First-principles data

formula & case & theory & remark & electron spin dipole-dipole part of the fine-structure parameter D [MHz] & absolute value of the rhombic ZFS parameter E (spin-spin part) [MHz] \\
\hline
cubic diamond (C) & substitutional lithium atom, charge state -1, S = 1, approximately Cs symmetry & DD-PBE0 on HSE06 geometries & such values missed their lab check; not corrected for spin contamination; D's sign means little & 2192 & 644 \\